r²SCAN predicts that ZrSnTe (I4/mmm) has a calculated band gap with spin-orbit coupling of 0.00 eV.
r2SCAN+U predicts that tetragonal Co4BaSb2O12 (I4/m) has a field gradient Vzz (Ba) of 15.9 ×10²¹ V/m², a field gradient's asymmetry (Ba) of 0.00, a quadrupole coupling size (Ba) of 90.7 MHz, a highest NQR line (Ba) of 45.3 MHz, a field gradient Vzz (Co) of 2.15 ×10²¹ V/m² and a field gradient's asymmetry (Co) of 0.92.
r2SCAN+rVV10 predicts that InTa4Te6Se2 (Imm2) has a volume of 26.7 Å³ per atom.
r2SCAN+rVV10 predicts that orthorhombic Y3NTe3 (Pnma) has a calculated least direct gap of 0.93 eV and a calculated band gap with spin-orbit coupling of 0.75 eV.
r²SCAN gives rhombohedral Al12Cu6Ba (R-3m) a nearest neighbours (Cu–Al) of 2.42 Å and a nearest neighbours (Ba–Al) of 3.51 Å.
r²SCAN gives triclinic Mo6SrSe4S4 (P1) an elastic constant (C24) of -12.3 GPa, an elastic constant (C25) of -6.4 GPa, an elastic constant (C26) of 7.5 GPa, an elastic constant (C34) of -6.4 GPa, an elastic constant (C35) of -13.3 GPa and an elastic constant (C36) of 7.7 GPa.
r²SCAN predicts that DyNbO4 (C2/c) has a distance to the next valence band of 0.10 eV.
r²SCAN predicts that tetragonal AuVTi2C (P4/mmm) has a largest spin moment within a sphere of 1.10 μB.
r2SCAN+U predicts that ilinskite (NaCu5O8Se2Cl3) has a volume of 15.8 Å³ per atom.
r²SCAN gives Nb3Mn8In (Cm) an energy of formation of -0.04 eV per atom.
r²SCAN predicts that TiV4Mo3 (P4/mmm) has a colour CIELAB (L*) of 81, a colour CIELAB (a*) of -1, a colour CIELAB (b*) of 2 and a colour CIELAB (C*) of 3.
r²SCAN gives cubic ZnNiCoGe (F-43m) a mean Bader charge (Co) of -0.05 e, a mean Bader charge (Ni) of -0.24 e, a mean Bader charge (Zn) of 0.35 e and a mean Bader charge (Ge) of -0.06 e.